DFT results

ZrO2 with tantalum on 12.5% of its cation sites and charge-compensating vacancies on 3.12% of its cation sites, in the polar orthorhombic Pca2_1 phase, cell and ions relaxed to zero stress, single Zr27Ta4O64 SQS cell by r²SCAN -> direction-averaged clamped-strain static permittivity 27.8, static dielectric constant for E ∥ a (long axis), clamped cell 22.8, ε22^S (static) 29.6, εc at fixed strain (static, polar axis) 30.9
Gd-doped tetragonal (P42/nmc) ZrO2 with Gd on 6.25% of cation sites and compensating vacancies on 1.56% of O sites, polar-phase (111) in-plane lattice, ε∥ = +2%, this phase in its lowest-energy epitaxial orientation, single quasirandom Zr30Gd2O63 supercell by GGA-PBEsol (remark: the same calculation in r2SCAN+rVV10 missed its lab check; the tetragonal cell is distorted, and is tetragonal only on average; functionals disagree widely) -> direction-averaged clamped-strain static permittivity 257.5, static κ normal to the film at fixed strain, fourfold axis about 55° off the film normal 29.8, lowest eigenvalue of the clamped static dielectric tensor 22.3, intermediate principal static dielectric constant at constant strain 35.2, highest principal static k value at fixed strain 714.9
W-doped m-HfO2 (space group P21/c), 6.25% W and 3.12% charge-compensating vacancies on the cation sites, cell and ions relaxed to zero stress, single Hf29W2O64 SQS cell by r2SCAN+rVV10 -> direction-averaged clamped-strain static permittivity 18.1, lowest eigenvalue of the clamped static dielectric tensor 15.5, intermediate principal static dielectric constant at constant strain 19.0, highest principal static k value at fixed strain 19.8
Hf0.5Zr0.5O2 in the monoclinic P21/c phase, polar-phase (011) in-plane lattice, ε∥ = -1%, this phase in its lowest-energy epitaxial orientation, single quasirandom Hf16Zr16O64 supercell by r2SCAN+rVV10 (remark: not checked against measurements) -> direction-averaged clamped-strain static permittivity 21.9, static permittivity normal to the film (at fixed strain, with its long axis at about 45° to the film's normal, its twofold axis in the film's plane and the normal within its acute angle) 18.8, mean electronic dielectric constant 4.72, lowest eigenvalue of the clamped static dielectric tensor 16.2, intermediate principal static dielectric constant at constant strain 22.8, highest principal static k value at fixed strain 26.6
vacancy-compensated B-doped Pca2₁ Hf0.5Zr0.5O2, B on 6.25% of cation sites and vacancies on 1.56% of O sites, cell and ions relaxed to zero stress, single Hf15Zr15B2O63 SQS cell by r2SCAN+rVV10 -> direction-averaged clamped-strain static permittivity 22.5, static dielectric constant for E ∥ a (long axis), clamped cell 18.9, ε22^S (static) 23.4, εc at fixed strain (static, polar axis) 25.3
polar orthorhombic (Pca21) Hf0.5Zr0.5O2 with Al on 6.25% of the cation sites, Ge on 3.12% of the cation sites and compensating vacancies on 1.56% of the O sites, stress-free, one quasi-random Zr15Hf14Al2GeO63 cell by HSE06 (remark: the polar phase is strongly distorted) -> direction-averaged clamped-strain static permittivity 26.8, static dielectric constant for E ∥ a (long axis), clamped cell 19.4, ε22^S (static) 27.1, εc at fixed strain (static, polar axis) 33.9
polar orthorhombic (Pca21) HfO2 with Ba on 3.12% of the cation sites and compensating vacancies on 1.56% of the O sites, (001) film at -1% biaxial strain, one quasi-random Hf31BaO63 cell by LDA (remark: not checked against measurements) -> direction-averaged clamped-strain static permittivity 20.6, κ along the surface normal of the film (static, fixed strain) 21.5, mean electronic dielectric constant 5.15, static dielectric constant for E ∥ a (long axis), clamped cell 18.7, ε22^S (static) 21.8, εc at fixed strain (static, polar axis) 21.5
tetragonal (P42/nmc) HfO2 with Si on 6.25% of the cation sites and uncompensated vacancies on 1.56% of the O sites, stress-free, one quasi-random Hf30Si2O63 cell by r²SCAN (remark: the same calculation in r2SCAN+rVV10 missed its lab check; the tetragonal cell is distorted, and is tetragonal only on average) -> direction-averaged clamped-strain static permittivity 57.3, lowest eigenvalue of the clamped static dielectric tensor 19.3, intermediate principal static dielectric constant at constant strain 40.4, highest principal static k value at fixed strain 112.2